DFT results

* O3 adsorbed on (2×2)-reconstructed GaAs(100) ending in As-S pairs, molecular adsorption, coverage 0.78 nm⁻²: r2SCAN+rVV10 (remark: at best metastable, as a reacted form is lower in r2SCAN+rVV10) shortest bond from adsorbate O to surface As 1.82 Å, largest change in O-O bond length on adsorption 0.225 Å